DFT results

Calculations on Cd on Si's site in diamond cubic Si [Fd-3m] (charge 0, spin 1, about C3v symmetry, nucleus: Si with 4 Si at 2.33 to 2.36 Å, 4.71 Å from the atom with the most spin, mean of 3 alike) with HSE (remark: the ground state is unsure; the isotropic part lacks core polarization) yield an eigenvalue of A(²⁹Si) closest to zero of -1.06 MHz, an intermediate-magnitude principal value of the ²⁹Si hyperfine tensor of -1.14 MHz and a ²⁹Si HF tensor principal value A$_{ii}$ (largest in magnitude) of -4.22 MHz.